Simulation summary

r2SCAN+rVV10 predicts that a free-standing (101) film of 8 cation layers cut from polar orthorhombic (Pca21) HfO2 (polar axis c, with 2 × (O replaced by 2 F) on each face per 36 Å² cell) (remark: not checked against measurements; includes the effect of the field from its faces' net charge; the bare film is only metastable; it may have no barrier to the lower form; only metastable) has an energy change from the bare film (per O replaced by 2 F, taking up HF and giving off H2O, negative if favorable) of -2.765 eV.